DFT results

HSEsol run on SrZrSe₃ (space group #62) finished: calculated minimum direct energy gap = 0.62 eV, calculated band gap with SOC = 0.56 eV, density = 5.50 g cm⁻³, signed distance to the hull of all other phases (positive above) = 8 meV per atom
r2SCAN run on Zr₂Sb(116) surface (space group #139) finished: surface energy per unit area = 1.5 J m-2